Simulation summary

Compound  Symmetry  Case  Functional  Remark  Result
solid C3H9B3Cl9N3Si3 (SMILES Cl[Si](Cl)(Cl)CB1NB(C[Si](Cl)(Cl)Cl)NB(C[Si](Cl)(Cl)Cl)N1)  -  R3c phase, molecular solid, 2 formula units in each primitive cell  rev-vdW-DF2  -  calculated density 1.750 g/cc; lattice constant a 16.869 Å; lattice constant c 12.078 Å; frequency of the lowest optical mode at the Γ point 32 cm^-1
gas-phase HBr activation by RhCl3 through oxidative addition to yield RhHBrCl3  -  -  PW6B95-D3(BJ)//ωB97X-D3(BJ)  the same calculation in ωB97M-V missed its lab check on transition metals' reaction enthalpies; a ground state's spin is unsure; a species has a lower, rearranged form  ΔH of reaction at 298 K 16.6 kJ mol⁻¹
4H-SiC  P63mc  O on C's site next to Sc on Si's site, 4H polytype, charge -1, on the C site with 4 Si at 1.88 to 1.90 Å and the Si site with 4 C at 1.88 to 1.89 Å, atom: Sc with 1 O at 2.11 Å and 3 C at 2.12 to 2.28 Å, part of the defect  r2SCAN  -  net Bader charge on Sc in the ground state 1.71 e
the reaction MoCp2Cl2* + Zn* → MoCp2Cl* + ZnCl* on Mo(110) precovered with 14.3 Zn per nm²  -  1.75 nm² cell  rev-vdW-DF2  this method missed its lab check on clean surfaces' barriers; the path may rise further; only an estimate, as no saddle converged  E_TS − E_IS, with the reactants adsorbed separately as the initial state 0.21 eV
layered perovskite Sr5Ti4O13 (Ruddlesden-Popper type) with Zr occupying 2 of the Ti sites in every 2 formula units  -  lowest arrangement found, stress-free, space group Cc, the ideal Ruddlesden-Popper cell's axes a ≤ b  PBEsol on r2SCAN+rVV10 geometries  not checked against measurements  average Born effective charge of Sr along the a axis 2.45 e; bb component of the Born effective charge tensor averaged over Sr sites 2.45 e; mean Born effective charge Z*_cc of Sr 2.67 e; average Born effective charge of Ti along the a axis 6.86 e; bb component of the Born effective charge tensor averaged over Ti sites 6.86 e; mean Born effective charge Z*_cc of Ti 6.05 e
Ge(100)-(2×1), with one H on each dimer atom  -  etch step (*Ge)2(*GeH)Ge(CH3) + HF(g) → (*Ge)2GeF(CH3) + *GeH2 (HF breaking the Ge-Ge dimer bond), 1.28 nm² cell  HSE06-D3(BJ)//r2SCAN+rVV10 with a ωB97M-V cluster correction  not checked against measurements  pre-reaction adsorption energy (negative = favorable) -0.15 eV; ΔE_rxn from isolated reactants to product -0.43 eV
isolated Ni adatom at a close-packed step edge of Rh(100)  -  -  transition-state theory on r2SCAN+rVV10 with PBEsol's prefactor  this method missed its lab check on barriers; the program warned about an electronic state; the slab's magnetism may be an artefact  single-path rate of terrace migration by hopping at 25 °C 0.0082 s⁻¹; single-path rate of terrace migration by hopping at 100 °C 7.1 s⁻¹; single-path rate of terrace migration by hopping at 250 °C 16000 s⁻¹; single-path rate of terrace migration by hopping at 400 °C 1.1e+06 s⁻¹
monoclinic Ga2O3  -  calcium-lithium pair (Ca_{Ga}–Li_{Ga}), charge -2, spin 1/2, on the Ga site with 4 O at a mean 1.84 Å and the Ga site with 6 O at a mean 2.00 Å, about C1 symmetry, nucleus: Ga with 4 O at 1.78 to 1.89 Å, 3.01 Å from the atom with the most spin  DD-PBE0 on HSE06 geometries  the isotropic part lacks core polarization  gallium-69 contact hyperfine constant -6.95 MHz; axial hyperfine coupling constant b of ⁶⁹Ga (with A∥ = a + 2b) 0.55 MHz
adsorbate-free Ta(110)  -  surface Ta atom (bonded to H and 10 Ta, and to N of the adsorbate; 0.1 Å above the adsorbate-free surface's top heavy atom) beside reacted SiMe2(NMe2)2 (split into C4H12NSi (on Ta), C2H5N (on Ta) and H (on Ta)), coverage = 0.81/nm2  r2SCAN ΔSCF on r2SCAN+rVV10 geometries  its lab check passed, but had no case like this; other products may be lower  binding energy of the Ta 4f7/2 photoemission line (zero at the Fermi level, calibrated using one measured line) 22.23 eV; tantalum 4f7/2 core-electron binding energy shift (ΔCEBE) from the same level in the substrate 0.66 eV; Ta 4f7/2 XPS shift due to initial-state effects, measured from the substrate's own peak 0.70 eV; final-state component of the Ta 4f7/2 CLS (referenced to the substrate line) -0.04 eV
single In-for-Al substitution in the surface plane of RuAl(110) with mixed Al/Ru termination  -  -  RPBE on rescaled rev-vdW-DF2 geometries  the same calculation in rev-vdW-DF2 missed its lab check on pure metals  substitution energy E_sub with InH3 gas minus 3/2 H2 as the In reservoir and solid Al as the Al reservoir -0.99 eV; segregation energy ΔE_seg referenced to a like site 4.2 Å beneath the surface (negative values favour this site) -1.43 eV
a Ga vacancy near the interface of Si3N4 on the polar faces of Al0.25Ga0.75N  -  3.2 Å into the Al0.25Ga0.75N from interface 1, the metal face, (0001), of Al0.25Ga0.75N against Si3N4  TASK  one site in one model; the same calculation in HSE06 missed its lab check  0/-1 trap level above the Al0.25Ga0.75N valence band edge 1.09 eV; -1/-2 trap level above the Al0.25Ga0.75N valence band edge 1.41 eV; -2/-3 trap level above the Al0.25Ga0.75N valence band edge 1.89 eV
a 6-atom Sn cluster on Pt(111)  -  unreacted with the surface  r2SCAN+rVV10  this method missed its lab check; a larger cell may hold a lower, longer shape; the program warned about an electronic state  flat-lying to heaped or upright conversion energy 1.80 eV
RuCp2 adsorbed on bare monoclinic ZrO2(001)  -  adsorbed without dissociation, 0.93/nm²  ωB97M-V//r2SCAN+rVV10  not checked against measurements; the surface is metastable, as it has a lower form; a bond of the surface opens  adsorption energy (negative if bound) -1.38 eV
Si(111), with one OH on each top Si atom  -  ordered monolayer of the silanetriol C18H40O3Si (O-H* + R-Si(OH)3 → O-Si(OH)2R* + H2O, R = octadecyl)  BEEF-vdW on rev-vdW-DF2 geometries  not checked against measurements; the silanes aren't cross-linked; a small difference, which magnifies errors  ΔE_rxn per additional molecule for a coverage change from 3.13 to 3.91 nm⁻² (exothermic if negative) -0.7 eV
alpha-quartz SiO2  -  germanium-sodium pair (Ge_{Si}–Na_{i}), total spin moment of 0 μB in the +1 charge state and 1 μB in the 0 charge state, with a metastable structure in the +1 charge state  HISS  one charge is never the lowest (negative U)  mass-weighted displacement ΔQ between charge states +1 and 0 8.16 amu^½ Å; peak atomic displacement for the +1/0 charge-state pair 0.83 Å
non-crystalline In–Ga–Zn oxide with [In]:[Ga]:[Zn] = 2:1:3  -  O atom (bonded to 2 In and 2 Zn; 2.93 Å from the defect) at an O vacancy holding one H (charge +1; as H on metal; the missing O was bonded to 1 In, 1 Ga and 1 Zn; nearest metals Zn at 1.9 Å, In at 2.2 Å, In at 3.0 Å, Zn at 3.1 Å and Zn at 3.1 Å)  r2SCAN  not checked against measurements; a learned potential made the glass; includes a lasting rearrangement of the glass; without the cell's charged background, about 0.2 eV higher per unit of positive charge; with the core hole its sign may differ  initial-state oxygen 1s core-electron binding energy minus its mean value in the film without defects 0.41 eV; initial-state O 1s core-level shift (CLS) from the same atom's binding energy in the pristine structure 0.25 eV
unpassivated (110) face of rutile-structured TiO2  -  ordered monolayer of the alcohol C10H5F17O (R-OH → RO* + H*, R = 1H,1H,2H,2H-perfluorodecyl, H* on a surface anion)  r2SCAN+rVV10 on rev-vdW-DF2 geometries  not checked against measurements; sensitive to the slab's thickness; a small difference, which magnifies errors; at one density or more, protons moved, so the layer isn't quite the equation's product  ΔE_rxn per additional molecule for a coverage change from 2.61 to 3.49 nm⁻² (exothermic if negative) -2.3 eV
amorphous In-Ga oxide (In:Ga = 1:2)  -  O atom (bonded to 1 In and 2 Ga; 2.58 Å from the defect) at interstitial H (charge -1; as a hydroxyl; nearest metals In at 2.5 Å, In at 2.5 Å, Ga at 2.5 Å, Ga at 2.6 Å and In at 2.6 Å)  r2SCAN  such values missed their lab check; a learned potential made the glass; metals trap two of the electrons, and in HSE06 such forms are almost never as stable as charge +1  ¹⁷O quadrupolar coupling constant C_Q 5.06 MHz; asymmetry η_Q of the quadrupole coupling tensor 0.25
a-Ga-Zn-O (cation ratio Ga:Zn = 5:1)  -  O atom (bonded to 3 Ga; 2.62 Å from the defect) (the lower in shift of 2 such) at interstitial H (charge -1; as H on metal; nearest metals Ga at 1.6 Å, Ga at 2.6 Å, Ga at 2.7 Å, Ga at 2.8 Å and Zn at 2.9 Å)  r2SCAN  not checked against measurements; a learned potential made the glass; usually not the lowest form at this charge; without the cell's charged background, about 0.2 eV higher per unit of positive charge; with the core hole its sign may differ  initial-state oxygen 1s core-electron binding energy minus its mean value in the film without defects -0.40 eV; initial-state O 1s core-level shift (CLS) from the same atom's binding energy in the pristine structure -0.15 eV
a-Ga-Zn-O (cation ratio Ga:Zn = 1:2)  -  Zn atom (bonded to 4 O; 3.17 Å from the defect) at an O vacancy holding two H (charge 0; as two H on metals; the missing O was bonded to 2 Ga and 1 Zn; nearest metals Zn at 1.7 Å, Ga at 2.3 Å, Ga at 2.3 Å, Zn at 3.4 Å and Ga at 3.4 Å)  LAK on r2SCAN geometries  such values missed their lab check; a learned potential made the glass  C_Q(⁶⁷Zn) -17.1 MHz
Ir(111) slab, initially bare, with O surface coverage of 23.6 atoms per square nanometre  -  cell area 0.76 nm²  RPBE//r2SCAN+rVV10  a rebuilt layer, which a real surface needn't reach; r2SCAN+rVV10 missed its lab check on level shifts; r2SCAN+rVV10's magnetism here may be an artefact  work function Φ 5.49 eV; Δφ vs. the unmodified surface 0.13 eV
InF3(01-12) surface  -  ligand transfer F* + AlCl(CH3)2 → Cl* + AlF(CH3)2, which hands Cl to a top In atom (originally bonded to 6 F; already with 2 Cl in place of as many F), cell area 1.17 nm²  ωB97M-V//r2SCAN+rVV10  not checked against measurements; the ligand ends on another atom  energy change of reaction, separated reactants to products after desorption -0.24 eV
VSi2  P6222  carbon diffusing interstitially  PBEsol on rescaled r2SCAN geometries  not checked against measurements; reaching this path from the most stable site may cost more; by separate channels that join only at a higher energy  diffusion barrier in the (001) plane without zero-point correction 1.07 eV; migration energy E_m within the (001) plane including r2SCAN ZPE 1.06 eV
the reaction SiH2Cl2* → SiHCl2* + H* on Si-terminated IrSi(011) (axes b < a < c) precovered with 19.1 Ir per nm²  -  1.57 nm² cell  RPBE//rev-vdW-DF2  the saddle is mainly another motion than the bond's breaking  apparent activation energy relative to the gas-phase reactant 0.36 eV